Computed values

When ScAgGa in #194 is calculated with DFT-r2SCAN, the net spin moment is 0.05 μB per atom.
When ordered Ta₀.₇₅Nb₀.₂₅Mn in #47 is calculated with DFT-r2SCAN, the volume is 14.1 A^3/atom.